First-principles data

Q: What does RPBE//rev-vdW-DF2 give for the reaction CH3C(O)2CHC(CH)O* + O* → CH3C(O)2CHC(C)O* + OH* on Mo(110)?
A: The activation barrier with respect to the separately adsorbed reactants is 1.48 eV.